crystal, symmetry, system, theory, remark, result
Zr3FeCu, C2/m, "(110) surface, 9.1 Å film", GGA-PBEsol, -, WF 3.32 eV
Fe3Co5, P3m1, "Au substituting for Co (site 1 of 5), 20% Au", GGA-PBEsol, doubtful, total magnetic moment per cell 13.79 μB